Computed values

orthorhombic GeSe (001) on top of orthorhombic YF₃ (010) by r²SCAN+rVV10 with HSE06 band edges -> barrier height for holes going from GeSe to YF₃ 5.55 eV, barrier height for electrons going from YF₃ to GeSe -3.44 eV